Crystal, Space group, Functional, Remark, ZrTiSe2S2–ZrTiTe2Se2 mixing energy (P2/m endmembers as reference) [meV atom⁻¹]
Zr2Ti2Te3Se4S, Pm, OFR2, doubtful: it includes the strain energy of another functional's geometry, 9.154
Zr2Ti2TeSe4S3, Pm, DFT (LDA), doubtful: it includes the strain energy of another functional's geometry, 0.982